DFT results

Nb-In compound NbIn (Pm-3m, cubic); PBEsol; density of states within about 0.4 eV of the Fermi level 1.058 states/eV per atom; highest zone-centre vibration of the computed cell 207.6 cm⁻¹; energy of mixing from Nb and In in the Im-3m structure 249.0 meV/atom
gallium arsenide GaAs; PBEsol; lattice constant a 5.661 Å; density 5.295 g/cm³; mean distance to the nearest neighbour 2.451 Å; shortest distance from Ga to its first shell of neighbours 2.451 Å; longest distance from Ga to its first shell of neighbours 2.451 Å [measured: a = 5.653 Å (300 K), density 5.31 g/cm³ (crystalline)]